First-principles data

We ran HISS on defect complex V_O + 2 F near the heterointerface of an amorphous HfO2 film on amorphous InGaZnO4 (2.0 angstroms inside the InGaZnO4 (amorphous) from interface 2) (remark: one site in one model; a nearby site is lower; a lower state of another sort isn't counted; a lower structure may be missing; not checked against measurements) and found that its binding energy (positive if bound) relative to 2 free F atoms (Fermi level at the CBM of amorphous InGaZnO4) is 9.22 eV.
When a V_O–2F complex near the a-Al2O3/β-Ga2O3(-201) interface (0.7 angstroms inside the Al2O3 (amorphous) from interface 2) is calculated with HISS (remark: one site in one model; a lower structure may be missing; includes a wider rearrangement of the stack; not checked against measurements), the binding energy (positive if bound) relative to 2 free F atoms (Fermi level at the VBM of β-Ga2O3) is 3.95 eV and the binding energy (positive if bound) relative to 2 free F atoms (Fermi level at mid-gap of β-Ga2O3) is 7.83 eV.
We ran HISS on defect complex V_O + 2 F near the heterointerface of an amorphous ZrO2 film on amorphous Al2O3 (0.1 angstroms inside the Al2O3 (amorphous) from interface 1) (remark: one site in one model; its depth differs with its charge; not checked against measurements) and found that its binding energy (positive if bound) relative to 2 free F atoms (Fermi level at the CBM of amorphous ZrO2) is 11.84 eV.
We ran HISS on 2 F at a regular As–As bond near the interface of Al2O3 on In0.5Ga0.5As(001) with an As-terminated surface (top interface Al2O3/In0.5Ga0.5As(001) with As termination, no. 1, 1.2 Å on the In0.5Ga0.5As side) (remark: one site in one model; the passivant doesn't stay bonded at the defect; includes a wider rearrangement of the stack; not checked against measurements) and found that its binding energy (positive if bound) relative to 2 free F atoms (charge +2 before and after) is 9.64 eV and its binding energy (positive if bound) relative to 2 free F atoms (charge +1 before and after) is 8.77 eV.
We ran r²SCAN on O vacancy with 2 added F atoms near the monoclinic HfO2(001)/amorphous SiO2 interface (2.0 angstroms inside the SiO2 (amorphous) from interface 1) (remark: one site in one model; a nearby site is lower; a lower state of another sort isn't counted; not checked against measurements) and found that its binding energy (positive if bound) relative to 2 free F atoms (charge 0 before and after) is 12.23 eV and its binding energy (positive if bound) relative to 2 free F atoms (Fermi level at the CBM of monoclinic HfO2) is 12.23 eV.
When 2 F at a regular As–As bond near the interface of Al2O3 on GaAs(001) with an As-terminated surface (top interface Al2O3/GaAs(001) with As termination, no. 1, 1.0 Å on the GaAs side) is calculated with HISS (remark: one site in one model; the passivant doesn't stay bonded at the defect; the defect moves or rebonds away from this site; not checked against measurements), the binding energy (positive if bound) relative to 2 free F atoms (charge -1 before and after) is 9.76 eV, the binding energy (positive if bound) relative to 2 free F atoms (Fermi level at the VBM of GaAs) is 9.80 eV, the binding energy (positive if bound) relative to 2 free F atoms (Fermi level at mid-gap of GaAs) is 11.42 eV and the binding energy (positive if bound) relative to 2 free F atoms (Fermi level at the CBM of GaAs) is 13.03 eV.